DFT results

Formula  Symmetry  System  observed  Method  Remark  Result
zinc-blende CdTe  -  ε_[001] = -1.6%, uniaxial  -  PW91  -  strain energy per atom 0.616 meV per atom; uniaxial tensile stress (negative in compression) -0.322 GPa
Pb5S4Se  R-3m  ε_[1-100] = +1.6%, uniaxial  -  DFT (PBE)  -  cell volume per atom 28 A^3/atom
Li2TaNbO6  R3  -  -  DFT (PBE)  -  calculated E_g^dir 3.563 eV
HCrO2  Cmcm  -  Cr2O3(H2O) (phase not stated): formation enthalpy = -358 kcal/mol (298 K)  DFT (PBEsol)  doubtful: it includes the strain energy of another functional's geometry  formation energy -1.6 eV atom⁻¹